First-principles data

When tetragonal SrHf2Pt2 in I4/mmm, No. 139 is calculated with PET-OMat-S (machine-learned potential), the volume is 23.8 Å³/atom.
We ran rev-vdW-DF2 on orthorhombic Cd2Hg2SeTe3 in Pmm2, No. 25 and found that its bulk elastic modulus is 38 GPa.